DFT results

HSE06 gives rhombohedral ZnMoF6 in R-3 a calculated min. direct gap of 2.34 eV. r2SCAN predicts that Co2Ni9Ga in P4/mmm has an abs. cross section per particle volume (small sphere in water, 400–700 nm) of 13 μm²/μm³ and an abs. cross section per particle volume (small sphere in water, 700–1350 nm) of 3.3 μm²/μm³. r2SCAN predicts that SrCeS2F in P4/nmm has a V/N of 23.6 Å^3/atom. r2SCAN gives trigonal KPt(PO4)2 in P-3 a number of 2p electrons per oxygen atom in filled states of 4.9 and a band center ε_2p − EF of occupied O states of -3.15 eV. r²SCAN+U predicts that monoclinic Ag2Co3F8 in C2/m has a mh* (⊥ ab plane) of 3.5 m0 and an effective mass of holes in the a direction of 20 m0. r²SCAN+U gives monoclinic RbCrUO6 in P21/c a net spin moment of 0.00 μB per atom. r²SCAN+rVV10 gives trigonal TlMgAsI6 in P312 a principal component of the electric field gradient at the arsenic site of 0.00 ×10²¹ V/m², a principal component of the electric field gradient at the iodine site of 41.7 ×10²¹ V/m², an asymmetry parameter η of the I EFG tensor of 0.75, an absolute value of the nuclear quadrupole coupling constant of iodine of 693 MHz and a highest nuclear quadrupole resonance frequency of iodine of 191 MHz. r2SCAN predicts that rhombohedral MgRh4Ga3 in R-3m has an optical dielectric constant (real part, 633 nm) of 2.7 and an imaginary permittivity ε″ at 633 nm of 18. HSE06 predicts that Er4O3Br4 in Pmm2 (remark: 4f levels left out) has a calculated min. direct gap of 2.15 eV. r2SCAN gives tetragonal FePdAgAu in P4mm a density of states at the Fermi energy including spin-orbit interaction of 0.56 per eV per atom. r2SCAN gives monoclinic La2W3Si4 in P21/c a modulus of rigidity (G) of 82.6 GPa, a Young's modulus E of 209 GPa, a Poisson's ratio (μ) of 0.26, a D_calc of 9.61 g/cm³, a hydrostatic bulk modulus of 146 GPa and a universal anisotropy index A^U of 0.16. r2SCAN predicts that tetragonal ScMgNi2 in P4/mmm has a mean Bader atomic volume of scandium of 10.5 Å^3, a mean Bader atomic volume of magnesium of 5.6 Å^3 and a mean Bader atomic volume of nickel of 21.4 Å^3.